Calculated properties

Calculations on NH2NH(ad) → NH2N(ad) + H(ad) on β-Mo2N(001) (Mo/N-terminated) with rev-vdW-DF2 yield a transition-state N–H bond length for the bond being broken of 1.48 Å, a magnitude of the imaginary frequency at the transition state in the rigid-slab approximation of 1255 cm⁻¹, a Bader charge on the adsorbate in the transition state (net) of -0.76 e and a ZPE correction to the forward barrier of -0.19 eV.

With rev-vdW-DF2, we obtain for the reaction CH3O* + NH3* → CH3OH* + NH2* on N-terminated ε-TaN(10-11) a transition-state N–H bond length for the bond being broken of 1.85 Å, a forming O-H bond distance at the TS of 1.04 Å, a magnitude of the imaginary frequency at the transition state in the rigid-slab approximation of 65 cm⁻¹, a Bader charge on the adsorbate in the transition state (net) of -0.59 e and a ZPE correction to the forward barrier of -0.06 eV.

With rev-vdW-DF2, we obtain for the decomposition of surface-bound N2H4 to surface-bound NH2NH and H on Ru(0001) with 5.9 coadsorbed NH per nm² (simulation cell of 1.02 nm² in the surface plane) a transition-state N–H bond length for the bond being broken of 1.50 Å, a magnitude of the imaginary frequency at the transition state in the rigid-slab approximation of 868 cm⁻¹, a Bader charge on the adsorbate in the transition state (net) of -0.18 e and a ZPE correction to the forward barrier of -0.23 eV.

Calculations on the reaction Ti(NH)I2* → Ti(HI)NI* on N/Ti-terminated TiN(100) with rev-vdW-DF2 yield a transition-state N–H bond length for the bond being broken of 2.53 Å, a forming I-H bond distance at the TS of 1.68 Å, a magnitude of the imaginary frequency at the transition state in the rigid-slab approximation of 487 cm⁻¹, a Bader charge on the adsorbate in the transition state (net) of -0.33 e and a ZPE correction to the forward barrier of -0.15 eV.

Calculations on the reaction NH3* + Cl* → NH2* + HCl* on Si-terminated hexagonal MoSi2(10-11) with rev-vdW-DF2 (remark: the barrier may be too low, as DFT didn't follow the whole path) yield a transition-state N–H bond length for the bond being broken of 1.61 Å, a forming H-Cl bond distance at the TS of 1.39 Å, a magnitude of the imaginary frequency at the transition state in the rigid-slab approximation of 44 cm⁻¹, a Bader charge on the adsorbate in the transition state (net) of -0.76 e and a ZPE correction to the forward barrier of -0.16 eV.